Computed values

Crystal; Case; Functional; Remark; net number of Ru atoms deposited per unit area per cycle at 200 °C [atoms/nm²]
thermal ALD of Ru on Ru(10-11) from Ru(acac)3, then B2H6; doses: 10 Pa for 2 s then 100 Pa for 10 s, with 5 s purges, acac: acetylacetonate; a mean-field microkinetic model on r2SCAN+rVV10//rev-vdW-DF2 (worse than guessing on published processes); "this model missed its lab check; the precursor already loosens a ligand as it lands; the model has no sink for the precursor's carbon, so any that stays limits growth; no growth of Ru, with solid B6O favoured; that may be false, as this functional puts deposition too far uphill"; 0.00